First-principles data

Formula & Symmetry & System & Method & Volume per atom [Å³/atom] \\
\hline
ScNiGa & P-62m & - & PBEsol & 15 \\
La2PdNiBi2 & #187 & - & PET-OMat-S (machine-learned potential) & 26 \\
CaHfO3 & #148 & - & PBEsol & 13 \\
Pd3S & #63 & +3% strain applied along the [100] axis & r2SCAN & 16 \\